Computed values

DFT-PBEsol gives trigonal VW3N4 in P3m1, trigonal a lowest Γ-point phonon frequency excluding acoustic modes (imaginary reported as negative) of 33.86 cm-1.
hybrid DFT (HSE06) predicts that CrB-type ScSi has a lowest Γ-point phonon frequency excluding acoustic modes (imaginary reported as negative) of 192.5 cm-1.
DFT (r2SCAN) predicts that tetragonal BiCu2LiS4 in I-42m, tetragonal ((001) in-plane biaxial strain of -0.75%) has a lowest Γ-point phonon frequency excluding acoustic modes (imaginary reported as negative) of 70.83 cm-1.
DFT-PBEsol predicts that tetragonal In2GaZr in I4/mmm, tetragonal has a lowest Γ-point phonon frequency excluding acoustic modes (imaginary reported as negative) of 88.36 cm-1.
hybrid DFT (HSE06) gives trigonal NiSrSO6 in P312, trigonal a lowest Γ-point phonon frequency excluding acoustic modes (imaginary reported as negative) of 129.5 cm-1.
DFT (r2SCAN) predicts that trigonal ZrCu2P2 in P-3m1, trigonal (ε_[0001] = +4.5%, uniaxial) has a lowest Γ-point phonon frequency excluding acoustic modes (imaginary reported as negative) of 107.7 cm-1.
DFT (r2SCAN) gives tetragonal Ni5Co4 in I4/mmm, tetragonal a lowest Γ-point phonon frequency excluding acoustic modes (imaginary reported as negative) of 160.0 cm-1.
DFT-PBEsol gives hexagonal GaLiSi in P63/mmc, hexagonal a lowest Γ-point phonon frequency excluding acoustic modes (imaginary reported as negative) of -163.6 cm-1.
DFT (r2SCAN) gives PbGe4 in R3m (remark: metallic, and in good metals electrons carry most of the heat; the lattice part leaves out scattering by electrons, so may be too high) a lowest Γ-point phonon frequency excluding acoustic modes (imaginary reported as negative) of 27.24 cm-1 and a κ_L (⊥ c, 300 K) of 12.11 W/mK.
PET-OMAD-S (machine-learned potential) gives Ca3Mg3Ga2 in P-62m a lowest Γ-point phonon frequency excluding acoustic modes (imaginary reported as negative) of 88.07 cm-1.
spline MEAM (force field) gives hexagonal Ti in P6/mmm, hexagonal (ε_[1-100] = +2.4%, uniaxial) a lowest Γ-point phonon frequency excluding acoustic modes (imaginary reported as negative) of 129.3 cm-1.
DFT-PBEsol gives rhombohedral PbIn2CaBr6 in R3, rhombohedral a lowest Γ-point phonon frequency excluding acoustic modes (imaginary reported as negative) of 34.11 cm-1, a mean clamped-ion dielectric constant of 4.473, a directionally averaged long-wavelength refractive index of 2.115 and a birefringence (n_e − n_o) of -0.050.
rVV10 gives triclinic YAsSe4 in P-1, triclinic (at 0.5 GPa) a lowest Γ-point phonon frequency excluding acoustic modes (imaginary reported as negative) of 45.53 cm-1.
DFT-PBEsol gives trigonal Cd3Zn3Se2Te4 in P3m1, trigonal a lowest Γ-point phonon frequency excluding acoustic modes (imaginary reported as negative) of 20.19 cm-1.
DFT (r2SCAN) gives orthorhombic InCl in Cmcm, orthorhombic ((001) biaxial strain, ε_∥ = +1.5%, ε_⊥ = 0) a lowest Γ-point phonon frequency excluding acoustic modes (imaginary reported as negative) of 19.28 cm-1, a mean clamped-ion dielectric constant of 5.578 and a directionally averaged long-wavelength refractive index of 2.362.
PET-OMAD-S (machine-learned potential) predicts that TiIrRhPt in Pmmm (+3% uniaxial strain along [100], other dimensions held) has a lowest Γ-point phonon frequency excluding acoustic modes (imaginary reported as negative) of 119.5 cm-1.